DFT results

ThNi₂(101̄0) deposited on ZnSb₂O₆(101) | r2SCAN+rVV10 | minimum distance across the interface d_min: 1.96 Å | interfacial dipole energy: -2.47 eV
In0.1875Al0.8125As0.5P0.5/Al0.1875Ga0.8125As on GaAs(001) | HSE06 + SOC | conduction band step from In₀.₁₈₇₅Al₀.₈₁₂₅As₀.₅P₀.₅ to Al₀.₁₈₇₅Ga₀.₈₁₂₅As: 0.096 eV | valence band step from Al₀.₁₈₇₅Ga₀.₈₁₂₅As to In₀.₁₈₇₅Al₀.₈₁₂₅As₀.₅P₀.₅: -0.582 eV | calculated energy gap of In₀.₁₈₇₅Al₀.₈₁₂₅As₀.₅P₀.₅: 2.020 eV | calculated energy gap of Al₀.₁₈₇₅Ga₀.₈₁₂₅As: 1.534 eV
P42/mnm RuO2(100) on Pnma TlAgTe(001) | r2SCAN+rVV10 (remark: this method failed a lab check: work of separation) | ideal work of separation: 0.82 J/m^2
YF₃(010)/CuInTe₂(110) heterointerface | r2SCAN+rVV10 with HSE06 band edges | valence band step from CuInTe₂ to YF₃: -5.97 eV | conduction band step from CuInTe₂ to YF₃: 3.51 eV
Ta(110)/HfO₂(111) (baddeleyite structure) | r2SCAN+rVV10 with HSE06 band edges | Ec − EF at the interface: 1.51 eV
O-terminated diamond(100) covered by VPt₃ | r2SCAN with HSE06 band edges (remark: this method failed its lab check) | Ec − EF at the interface: 3.09 eV | EF − Ev at the interface: 2.20 eV
BP(001) covered by Sb | r2SCAN | interface energy E_int: 1.26 J/m^2
AlN(101̄0) covered by ZrNi₂Si₂ | r2SCAN | interface energy E_int: 2.39 J/m^2
Im-3m W(110) on Fm-3m Ba2MgWO6(110) | r2SCAN+rVV10 with HSE06 band edges (remark: this method failed a lab check: a barrier's change between two metals on one substrate) | Ec − EF at the interface: 0.45 eV | EF − Ev at the interface: 3.84 eV
LiTaO₃(112̄0) covered by hexagonal La(0001) | r2SCAN+rVV10 with HSE06 band edges (remark: this method failed a lab check: a barrier's change between two metals on one substrate) | Ec − EF at the interface: 0.52 eV | EF − Ev at the interface: 4.73 eV
R3m InSe(0001) on Pnma Sr2Ge(100) | r2SCAN+rVV10 with HSE06 band edges | valence band step from Sr₂Ge to InSe: -1.36 eV | conduction band step from Sr₂Ge to InSe: -1.01 eV
InP(100) covered by Pb | r2SCAN | interface energy E_int: 0.53 J/m^2
Si₂N₂O(110) deposited on MgGeAs₂(101) | r2SCAN+rVV10 | ideal work of separation: 1.48 J/m^2 | minimum distance across the interface d_min: 1.96 Å | interfacial dipole energy: 0.51 eV
Ni(111)/Y₂SiO₅(001) (X2 oxyorthosilicate type) | r2SCAN+rVV10 (remark: this method failed a lab check: a work of adhesion's change between two substrates) | ideal work of separation: 1.16 J/m^2 | adhesion work (no more than twice the surface energy of the metal): 1.16 J/m^2 | equilibrium contact angle: 122 degrees
junction between InₓGa₁₋ₓSb (x = 0.625) and InAs₁₋ₓSbₓ (x = 0.5625) on In₀.₆₂₅Ga₀.₃₇₅Sb(001) | HSE06 + SOC (remark: a layer has next to no gap) | conduction band step from In₀.₆₂₅Ga₀.₃₇₅Sb to InAs₀.₄₃₇₅Sb₀.₅₆₂₅: -0.327 eV | valence band step from InAs₀.₄₃₇₅Sb₀.₅₆₂₅ to In₀.₆₂₅Ga₀.₃₇₅Sb: 0.169 eV | calculated energy gap of In₀.₆₂₅Ga₀.₃₇₅Sb: 0.127 eV | calculated energy gap of InAs₀.₄₃₇₅Sb₀.₅₆₂₅: -0.031 eV
Fm-3m Rb2PtCl6(110) on F-43m AlP(110) | r2SCAN+rVV10 with HSE06 band edges | valence band step from AlP to Rb₂PtCl₆: -0.96 eV | conduction band step from AlP to Rb₂PtCl₆: -0.21 eV
CuBSe₂(101)/Ca₄Sb₂O(001) heterointerface | r2SCAN+rVV10 with HSE06 band edges | valence band step from Ca₄Sb₂O to CuBSe₂: -0.32 eV | conduction band step from Ca₄Sb₂O to CuBSe₂: 0.66 eV
BaGeF₆(112̄0)/Sc₂Si₂O₇(010) heterointerface | r2SCAN+rVV10 with HSE06 band edges | valence band step from Sc₂Si₂O₇ to BaGeF₆: -3.03 eV | conduction band step from Sc₂Si₂O₇ to BaGeF₆: -0.86 eV
InP/In0.6875Al0.3125As0.5625P0.4375 on InP(110) | HSE06 + SOC | conduction band step from InP to In₀.₆₈₇₅Al₀.₃₁₂₅As₀.₅₆₂₅P₀.₄₃₇₅: 0.143 eV | valence band step from In₀.₆₈₇₅Al₀.₃₁₂₅As₀.₅₆₂₅P₀.₄₃₇₅ to InP: -0.145 eV | calculated energy gap of InP: 1.384 eV | calculated energy gap of In₀.₆₈₇₅Al₀.₃₁₂₅As₀.₅₆₂₅P₀.₄₃₇₅: 1.382 eV
InGaAs₂(100) [zincblende (110)] deposited on AlGaAs₂(112) [zincblende (110)], coincidence cell 4 | r2SCAN+rVV10 | work of separation W_sep: 1.70 J/m^2 | closest atomic contact across the interface: 2.43 Å | dipole at the interface: 0.05 eV
Ca₂Si(011) deposited on ZnTe(110) | r2SCAN+rVV10 | ideal work of separation: 1.30 J/m^2 | minimum distance across the interface d_min: 2.28 Å | interfacial dipole energy: -2.18 eV
I4/mmm ZrH2(101) on Pnnm RuP2(010) | r2SCAN+rVV10 | minimum distance across the interface d_min: 1.94 Å | interfacial dipole energy: -1.29 eV
Hf₃Si₂(100) deposited on Co₂B(211) | r2SCAN+rVV10 | ideal work of separation: 4.54 J/m^2 | minimum distance across the interface d_min: 2.26 Å | ΔΦ (Hf₃Si₂ relative to Co₂B): -1.52 eV
interface between a-Nb₀.₇Si₀.₃O₁.₄₃N₀.₆₁ and InP | dielectric-dependent PBE0 (remark: a learned potential made the glass; this method failed its lab check) | calculated gate dielectric bandgap: 4.128 eV
InP(110) covered by CoSi(110) | r2SCAN+rVV10 with HSE06 band edges (remark: this method failed a lab check: a barrier's change between two metals on one substrate) | Ec − EF at the interface: 0.21 eV | EF − Ev at the interface: 1.17 eV
NiO(100) deposited on Si(100) | r2SCAN+rVV10 | minimum distance across the interface d_min: 1.73 Å | interfacial dipole energy: -1.11 eV
Cu(111) on SiC(110) (zinc blende structure) | r2SCAN+rVV10 (remark: this method failed its lab check) | ideal work of separation: 2.82 J/m^2 | adhesion work (no more than twice the surface energy of the metal): 2.82 J/m^2 | equilibrium contact angle: 59 degrees [experiment: Cu on SiC: work of adhesion 0.036 J/m² (ceramic, 1408 K, liquid metal, hot-pressed SiC, sessile drop contact angle)]
crystalline ScTaN2 on amorphous HfO2 | r2SCAN (remark: a learned potential made the glass) | separated-electrode WF: 2.356 eV | unrelaxed W_sep: 2.366 J/m^2
P63/mmc Ti3AlC2(0001) on F-43m GaN(111)A | r2SCAN+rVV10 (remark: this method failed a lab check: work of separation) | ideal work of separation: 4.75 J/m^2
Au(001)/Zr-terminated ZrB₂(0001) (aluminium diboride type) | r2SCAN+rVV10 | ideal work of separation: 4.32 J/m^2 | adhesion work (no more than twice the surface energy of the metal): 2.79 J/m^2 | equilibrium contact angle: 0 degrees | film–substrate separation: 2.33 Å
interface between a-Si₀.₆Zn₀.₄O₁.₆ and 4H-SiC | r2SCAN (remark: a learned potential made the glass) | insulator mass density ρ: 3.033 g/cc | ion-clamped dielectric constant of the insulator: 2.444
HfS₃(001) deposited on AlInN₂(010) [wurtzite (10-10)] | r2SCAN+rVV10 | ideal work of separation: 0.48 J/m^2 | minimum distance across the interface d_min: 2.97 Å | interfacial dipole energy: -0.16 eV